Calculated properties

* Ti3HfSi2C6 (P3m1, trigonal): MACE-MPA-0 (machine-learned potential) formation energy -0.11 eV/atom
* yttrium oxyorthogermanate (Y2GeO5) (Cmc21, orthorhombic), (001)-plane biaxial strain: +2%: HSE06 hybrid DFT calculated band gap 3.86 eV